DFT results

formula	space group	case	method	remark	net magnetic moment μ [Bohr magnetons per atom]
AlNiPdRh	No. 216	-	HSE06 hybrid DFT	doubtful: the run may have ended in a false, metastable or unconverged electronic or spin state	0.3
Rh₃MnHf₄	No. 123	(110) slab, film thickness 6.8 Å	GGA-PBEsol	-	0.2
FeIr2Ga4	C2/m	-	HISS	-	0.4
MnCaAsH	No. 129	-	mBEEF	-	0.6
MoCuO₄	No. 63	(110) slab, film thickness 9.6 Å	HISS	doubtful: the cells may be in different spin or electronic states, so their differences needn't come from the stated change	0.2
Al₃Ir₂Mn	No. 123	-	HSE06 hybrid DFT	-	0.5
Bi₂FeF₈	No. 12	(010) slab, film thickness 7.3 Å	HSE06 hybrid DFT	-	0.4
ZnCo₂Si	-	slab cut parallel to the (110) plane, about 11 Å thick, orientation given in the ordered crystal's axes, with nickel in place of the outermost cobalt	HSEsol	-	0.3
wolframite-type VFeO₄	No. 13	(001) slab, film thickness 4.8 Å	TASK	not the ground state	0.8
Cu₂Ni₃Ru	No. 156	(112̄0) slab, film thickness 5.1 Å	HSE06 hybrid DFT	-	0.7
GdKS₂	No. 166	(112̄0) slab, film thickness 4.0 Å	GGA-PBEsol	-	1.8
SnZnCo	-	slab cut parallel to the (100) plane, about 10 Å thick, orientation given in the ordered crystal's axes, with manganese in place of the outermost cobalt	HSE06 hybrid DFT	doubtful: the cells may be in different spin or electronic states, so their differences needn't come from the stated change	0.8
FeWO4Cl	P4/nmm	sheet, 1 layer	r2SCAN+rVV10	not the ground state	0.7
CrMo₂W	No. 216	(110) slab, film thickness 8.7 Å	DFT-LDA	doubtful	0.1
SmCo2B2	I4/mmm	-	HSE06 hybrid DFT	-	1.1
Al₄CoRh₅	No. 123	(110) slab, film thickness 8.3 Å	r2SCAN meta-GGA	-	0.3
PdCo₃	No. 139	-	DFT-LDA	-	1.4
HgTb	No. 221	-	GGA-PBEsol	-	3.0
CuGeO₃	No. 12	isolated sheet, 1-layer	HSE06+D3	not the ground state	0.2
VScO₃	No. 148	(112̄0) slab, film thickness 5.1 Å	HSE06 hybrid DFT	-	0.4
SnMnSe₄	No. 12	-	DFT-LDA	-	0.4
Co5Pt4	-	(110) film, about 11 Å thick ({100} on the underlying cubic axes), with Ni for the outermost Co	r2SCAN meta-GGA	-	1.1
MnCuBaSe₃	No. 63	(110) slab, film thickness 7.6 Å	r2SCAN+rVV10	-	0.7
Co3Al	P-6m2	(11-20) surface, 3.8 Å film	PBEsol+SOC	-	1.1
Fe3CoNi3	R3m	(11-20) surface, 3.7 Å film	GGA-PBEsol	-	1.8
CoFe₃	No. 129	(100) slab, film thickness 8.4 Å	EV93	-	2.5
GaFe₃	-	slab cut parallel to the (101̄0) plane, with a thickness of about 13 Å	BEEF-vdW	-	1.6
K2AgVCl6	P-3m1	(10-10) surface, 17.8 Å film	HSE06 hybrid DFT	-	0.2
SnInAu₅Co	No. 6	-	r2SCAN meta-GGA	-	0.2
Fe2Pt3	Fdd2	-	MS-PBEl	-	1.5
CrAl8	I4/mmm	(001) surface, 7.8 Å film	r2SCAN+rVV10	-	0.4
VCo	-	slab cut parallel to the (110) plane, ~10 Å thick, outermost Co replaced by Ru	GGA-PBEsol	-	0.5